Calculated properties

With HSE, we obtain for NiPtF6 (R-3) (+1.5% biaxial strain in the (10-10) plane) a magnetic moment per atom of 0.25 Bohr magnetons per atom. In the lab, unstrained NiPtF6 (LiSbF6 type, R-3) shows a saturation moment per atom of 0.136 μB (4.2 K, magnetization vs 1/H). With optB88-vdW, we obtain for BaPbGa2Al2Se8 (P422) a formation energy of -1.00 eV atom⁻¹. Calculations on Na$_{2}$TiCrTe$_{4}$ (P2/m, monoclinic) with GGA-PBEsol (remark: doubtful) yield an average DOS within approximately ±0.2 eV of the Fermi level of 0.424 states/eV per atom. Calculations on NbNiAs (P$\bar{6}$2m, hexagonal) with LDA yield an average DOS within approximately ±0.2 eV of the Fermi level of 0.628 states/eV per atom. With MACE-MPA-0 (machine-learned potential), we obtain for Cd$_{2}$PtO$_{4}$ (Pbam, orthorhombic) a frequency of the lowest Γ-point optical mode (negative values denote imaginary frequencies) of 64.28 cm^-1. With HSE, we obtain for Sc$_{4}$In$_{2}$N (I4/mmm, tetragonal) a calculated band gap of 0.00 eV. Calculations on ScNi$_{2}$Zn (Immm, orthorhombic) with r²SCAN (remark: doubtful: the average over energy may be far from the value at the Fermi level itself, and can even change the other way) yield an average DOS within approximately ±0.4 eV of the Fermi level of 0.644 states/eV per atom. With GAM, we obtain for RbNaZn$_{2}$P$_{2}$ (P$\bar{3}$m1, trigonal) a Debye temperature (elastic) of 291.2 K.